Simulation summary

r²SCAN gives P at an interstitial site ($\mathrm{P_{i}}$) in FeScB$_4$ (Pbam) (remark: with one B atom pushed out of its site) a volume that one added P atom takes up of 16.5 Å³.

r²SCAN predicts that yttrium borate (Pnma) has a net moment of 0.00 μB/atom.

r²SCAN gives niobium dioxide (I4$_1$/a) (no spin) a shear modulus of 89 GPa and a Young's modulus of 236 GPa. In the lab, NbO2 (tetragonal, I41/a) shows a shear modulus of 97.7 GPa (298 K, Hill average from single-crystal constants, ultrasonic pulse).

r²SCAN gives the (010) face of ZrHf$_5$N$_5$ (C2/m) (remark: on (010), nearest to Hf) a barrier to splitting adsorbed H2O in r2SCAN of 0.23 eV and a transition-state energy for splitting H2O in r2SCAN of -0.592 eV.

r²SCAN gives Ba2Zr7O16 (R-3) a density of 5.89 g/cm³, an energy above competing phases of 34 meV/atom and a cohesive energy of 7.22 eV/atom.

r²SCAN predicts that CsPdAs (Immm) has an energy of formation of -0.38 eV/atom.

r²SCAN+rVV10 predicts that CdIn2F4 (I4/mmm) has an energy of formation of -2.17 eV/atom.

r²SCAN predicts that the (011) face of CdAg$_2$SiTe$_3$Se (P1) has a surface energy of 0.27 J/m2.

r²SCAN+rVV10 gives a neutral In vacancy in BiInTe (Pnma) (In-rich) a defect formation energy of 2.14 eV.

r²SCAN gives the (110) face of In$_4$LaBa$_3$ (P4/mmm) a surface energy of 0.55 J/m2.

r²SCAN gives RuMgCe (C2/m) a volume of 22.5 Å³/atom.

r²SCAN predicts that alpha-germanium(IV) nitride has an energy of formation of -0.16 eV/atom. Measurements on Ge3N4 (phase not stated) find a formation enthalpy of -61.9 kJ/mol (298 K).

r²SCAN predicts that a neutral Si vacancy in GeSi7 (P-43m) has a change of the net moment by a vacancy of 0.00 μB.

the study of adsorption in HSE06 (starting from r²SCAN's structures) predicts that the (111) face of MoNaCs$_2$Cl$_6$ double perovskite has an adsorption energy of CO by HSE06 of -0.16 eV.

r²SCAN+rVV10 gives the (0001) face of Cd$_2$CaSb$_2$ (P-3m1) a surface energy of 0.55 J/m2.

HSE06 predicts that VZnBiO$_5$ (P2$_1$/c) has a computed least direct gap of 4.38 eV, a density of 5.91 g/cm³ and an energy above competing phases of 9 meV/atom.